DFT results

## SnSSe, isolated sheet
LDA results
electron affinity: 5.59 eV

## hafnium titanium oxide HfTiO₄ (space group P2/c), (001)-oriented surface, 10.1 Å film
HSEsol results
electron affinity: 3.39 eV